| formula | case | theory | result |
|---|---|---|---|
| gas-phase formation of Ga(OH)2F and HF from Ga(OH)F2 and H2O by protonolysis | - | ωB97X-D3(BJ) | reacting Ga-F bond length in reactant 1 1.73 Å; Mayer bond index for the Ga-F bond that reacts in the first reactant 1.04; net charge on the Ga atom in reactant 1 by Hirshfeld partitioning 0.78 e; r(H-O) for the reacting bond of reactant 2 0.96 Å; MBO(H–O) for the reacting bond in the second reactant 1.00 |
| activated complex through which GaHF2 and SiH4 exchange ligands in the gas phase to form GaH2F and SiH3F | S = 0 pathway | ωB97X-D3(BJ) | d(Ga–F) of the breaking bond 1.93 Å; Mayer bond order (MBO) of the Ga–F bond being broken 0.48; d(Si–H) of the breaking bond 1.72 Å; Mayer bond order (MBO) of the Si–H bond being broken 0.48; d(Ga–H) of the forming bond 1.69 Å; BO_Mayer(Ga–H) of the forming bond 0.47 |